Calculated properties

crystal  case  theory  remark  result
TaOClBr monolayer, NbOI2 structure type, alternately Cl- and Br-bridged, dimerized across Cl  optimized from a polar starting geometry  r2SCAN+rVV10  not checked against measurements; it has no polar well; another form is lower than the polar one  valence band maximum relative to the vacuum above (at 0.33 of the way from X to S) -5.925 eV; CBM energy at the Y point referenced to the top-surface vacuum level -4.731 eV
5L MoSe2 (AbA BcB AbA BcB CaC)  stacking written from the bottom layer up, anion sites capitalized  LDA  not checked against measurements  VBM relative to the vacuum level above -5.263 eV; E_CBM − E_vac (top side) -4.448 eV
ZrSSe(S-Zr-Se)/SnSe2 in AbC AbC stacking, ZrSSe on top and its atoms listed from the bottom  anion positions in capital letters, lowest plane first, strained to remove the lattice mismatch  r2SCAN+rVV10  not checked against measurements  vacuum-aligned VBM (top-side vacuum, at fractional distance 0.24 from Γ to M) -6.301 eV; layer-resolved VBM weight (layer 1, numbered bottom to top) 99 %; layer-resolved VBM weight (layer 2, numbered bottom to top) 1 %; conduction band minimum at M relative to the top vacuum level -5.328 eV; proportion of the conduction-band-edge state localised in layer 1 from the bottom 54 %; proportion of the conduction-band-edge state localised in layer 2 from the bottom 46 %
bilayer of GaSe-type Ga2SSe (Se-Ga-Ga-S from the bottom) on GaSe in AbbA CaaC stacking  anion positions in capital letters, lowest plane first, strained to remove the lattice mismatch  optB86b-vdW  not checked against measurements  VBM relative to the vacuum level above -5.945 eV; E_CBM − E_vac (top side) -4.384 eV
AbbA BccB-stacked parallel GaS bilayer  with +4% biaxial strain applied, stacking notation starts at the bottom, capitals mark anions  r2SCAN+rVV10  not checked against measurements  vacuum-aligned VBM (top-side vacuum, at fractional distance 0.17 from Γ to M) -5.997 eV; layer-resolved VBM weight (layer 1, numbered bottom to top) 51 %; layer-resolved VBM weight (layer 2, numbered bottom to top) 49 %; CBM energy at the Γ point referenced to the top-surface vacuum level -4.244 eV; proportion of the conduction-band-edge state localised in layer 1 from the bottom 48 %; proportion of the conduction-band-edge state localised in layer 2 from the bottom 52 %
bilayer of BiTeBr (Te-Bi-Br from the bottom) on BiTeBr (Br-Bi-Te from the bottom) in AcB CaB stacking  stacking written from the bottom layer up, anion sites capitalized  optB86b-vdW  not checked against measurements  VBM relative to the vacuum level above -6.231 eV; E_CBM − E_vac (top side) -5.010 eV
bilayer of GaSe-type GaInS2 (S-Ga-In-S from the bottom) on HfSe2 in AbC AccA stacking  anion positions in capital letters, lowest plane first, strained to remove the lattice mismatch  LDA  not checked against measurements  VBM relative to the vacuum level above -5.902 eV; E_CBM − E_vac (top side) -5.655 eV
AbC AcB-stacked HfSSe on SnS2, with HfSSe ordered Se-Hf-S from the bottom  anion positions in capital letters, lowest plane first, strained to remove the lattice mismatch  r2SCAN+rVV10  not checked against measurements  energy of the valence band top at the Gamma point measured from the vacuum level above -6.071 eV; layer-resolved VBM weight (layer 1, numbered bottom to top) 0.00 %; layer-resolved VBM weight (layer 2, numbered bottom to top) 100 %; conduction band minimum at M relative to the top vacuum level -5.150 eV; proportion of the conduction-band-edge state localised in layer 1 from the bottom 64 %; proportion of the conduction-band-edge state localised in layer 2 from the bottom 36 %
AbC BcA-stacked ZrSSe/ZrS2 heterobilayer with ZrSSe on top, ordered Se-Zr-S from the bottom  anion positions in capital letters, lowest plane first, strained to remove the lattice mismatch  HSE06 on r2SCAN+rVV10 geometries  not checked against measurements  energy of the valence band top at the Gamma point measured from the vacuum level above -6.366 eV; layer-resolved VBM weight (layer 1, numbered bottom to top) 0.00 %; layer-resolved VBM weight (layer 2, numbered bottom to top) 100 %; conduction band minimum at M relative to the top vacuum level -5.094 eV; proportion of the conduction-band-edge state localised in layer 1 from the bottom 47 %; proportion of the conduction-band-edge state localised in layer 2 from the bottom 53 %
GaS/Ga2Te3 heterobilayer with polar α-In2Se3-type Ga2Te3  (2×2)/(√3×√3)R30° supercell, polar layer strained to match, polarization pointing toward GaS on its tetrahedral side  r2SCAN+rVV10  not checked against measurements  valence band maximum relative to the vacuum above (at 0.47 of the way from Γ to K in the supercell's folded zone) -4.603 eV; layer-resolved VBM weight (layer 1, numbered bottom to top) 100 %; layer-resolved VBM weight (layer 2, numbered bottom to top) 0.00 %; CBM relative to the vacuum level above, at M of the folded supercell Brillouin zone -4.142 eV; proportion of the conduction-band-edge state localised in layer 1 from the bottom 100 %; proportion of the conduction-band-edge state localised in layer 2 from the bottom 0.00 %
a bilayer of SnSSe (Se-Sn-S from the bottom) on GaSe in AbbA CaB stacking  sites lettered from the bottom, anions in capitals, strained to a common lattice  optB86b-vdW  not checked against measurements  VBM relative to the vacuum level above -6.211 eV; E_CBM − E_vac (top side) -5.639 eV
monolayer AlGaSe2Te in the α-In2Se3 structure (bottom to top: Se-Al-Te-Ga-Se)  reversed form, fourfold metal above, in the cell of the polar form with fourfold metal below  HSE06 on r2SCAN+rVV10 geometries  not checked against measurements; the polar form is unstable  energy of the valence band top at the Gamma point measured from the vacuum level above -4.547 eV; CBM energy at the Γ point referenced to the top-surface vacuum level -3.826 eV
an α-In2Se3-type monolayer of In2S2Se (S-In-S-In-Se from the bottom)  relaxed from a polar start, fourfold metal below and sixfold above  PBEsol  not checked against measurements; another form is lower than the polar one  VBM relative to the vacuum level above -6.253 eV; E_CBM − E_vac (top side) -5.740 eV
parallel bilayer of GaSe-type AlS in AbbA BccB stacking  stacking written from the bottom layer up, anion sites capitalized  r2SCAN+rVV10  not checked against measurements  E_VBM relative to the top-surface vacuum level, at k = Γ + 0.27(K − Γ) -6.215 eV; layer-resolved VBM weight (layer 1, numbered bottom to top) 51 %; layer-resolved VBM weight (layer 2, numbered bottom to top) 49 %; conduction band minimum at M relative to the top vacuum level -4.098 eV; proportion of the conduction-band-edge state localised in layer 1 from the bottom 39 %; proportion of the conduction-band-edge state localised in layer 2 from the bottom 61 %
6-layer MoS2 with AbA BcB AbA BcB CaC AbA stacking  stacking written from the bottom layer up, anion sites capitalized  rev-vdW-DF2 with spin-orbit coupling  not checked against measurements  energy of the valence band top at the Gamma point measured from the vacuum level above -5.615 eV; layer-resolved VBM weight (layer 1, numbered bottom to top) 0.00 %; layer-resolved VBM weight (layer 2, numbered bottom to top) 3 %; layer-resolved VBM weight (layer 3, numbered bottom to top) 9 %; layer-resolved VBM weight (layer 4, numbered bottom to top) 28 %; layer-resolved VBM weight (layer 5, numbered bottom to top) 43 %
AbbA CbA-stacked HfSSe/GaSe heterobilayer with HfSSe on top (S-Hf-Se from the bottom)  anion positions in capital letters, lowest plane first, strained to remove the lattice mismatch  optB86b-vdW  not checked against measurements  VBM relative to the vacuum level above -5.962 eV; E_CBM − E_vac (top side) -5.161 eV
an antiparallel bilayer of CdBr2 in AbC AcB stacking  sites lettered from the bottom, anions in capitals  LDA  not checked against measurements  VBM relative to the vacuum level above -7.200 eV; E_CBM − E_vac (top side) -4.213 eV
AcBbA BcCaB-stacked bilayer In2S3 (α-In2Se3 structure) with the tetrahedral sides facing each other  under 1 GPa of vertical compressive stress, atomic planes lettered upward, capitals mark anions  LDA  not checked against measurements; a layer's own planes slip at some shifts, so it may keep its form only by symmetry  VBM relative to the vacuum level above -7.173 eV; E_CBM − E_vac (top side) -6.247 eV
AbC BcA-stacked PtSSe/HfS2 heterobilayer with PtSSe on top, ordered S-Pt-Se from the bottom  anion positions in capital letters, lowest plane first, strained to remove the lattice mismatch  rev-vdW-DF2 with spin-orbit coupling  not checked against measurements  E_VBM relative to the top-surface vacuum level, at k = Γ + 0.28(K − Γ) -5.514 eV; layer-resolved VBM weight (layer 1, numbered bottom to top) 16 %; layer-resolved VBM weight (layer 2, numbered bottom to top) 84 %; conduction band minimum at M relative to the top vacuum level -4.668 eV; proportion of the conduction-band-edge state localised in layer 1 from the bottom 99 %; proportion of the conduction-band-edge state localised in layer 2 from the bottom 1 %
Janus monolayer PbGeSe2 of SnS type with Ge–Se in the top sublayer and Pb–Se in the bottom sublayer  optimized from a polar starting geometry  r2SCAN  not checked against measurements  VBM relative to the vacuum level above -5.272 eV; E_CBM − E_vac (top side) -3.962 eV
bilayer of GaSe-type Ga2SSe (S-Ga-Ga-Se from the bottom) on GaS in AbbA CbbC stacking  anion positions in capital letters, lowest plane first, strained to remove the lattice mismatch  LDA  not checked against measurements  VBM relative to the vacuum level above -5.779 eV; E_CBM − E_vac (top side) -3.936 eV
bilayer of α-In2Se3-type Al2Te3 (fourfold side down) in AbBcA CaAbC stacking  stacking written from the bottom layer up, anion sites capitalized  HSE06 on r2SCAN+rVV10 geometries  not checked against measurements; rough, as the gap is nearly or fully closed  vacuum-aligned VBM (top-side vacuum, at fractional distance 0.26 from Γ to M) -6.035 eV; layer-resolved VBM weight (layer 1, numbered bottom to top) 0.00 %; layer-resolved VBM weight (layer 2, numbered bottom to top) 100 %; conduction band minimum at M relative to the top vacuum level -5.976 eV; proportion of the conduction-band-edge state localised in layer 1 from the bottom 98 %; proportion of the conduction-band-edge state localised in layer 2 from the bottom 2 %
monolayer AlInSeTe2 in the α-In2Se3 structure (bottom to top: Te-Al-Se-In-Te)  reversed form, fourfold metal above, in the cell of the polar form with fourfold metal below  PBEsol with spin-orbit coupling  not checked against measurements  energy of the valence band top at the Gamma point measured from the vacuum level above -4.509 eV; conduction band minimum at M relative to the top vacuum level -3.556 eV
a bilayer of PtSSe (S-Pt-Se from the bottom) on PtSSe (Se-Pt-S from the bottom) in AcB AcB stacking  sites lettered from the bottom, anions in capitals  HSE06 on r2SCAN+rVV10 geometries  not checked against measurements  E_VBM relative to the top-surface vacuum level, at k = Γ + 0.23(K − Γ) -5.313 eV; layer-resolved VBM weight (layer 1, numbered bottom to top) 50 %; layer-resolved VBM weight (layer 2, numbered bottom to top) 50 %; conduction band minimum (CBM) relative to the top-side vacuum level, at 0.50 of the way from Γ to M -4.115 eV; proportion of the conduction-band-edge state localised in layer 1 from the bottom 50 %; proportion of the conduction-band-edge state localised in layer 2 from the bottom 50 %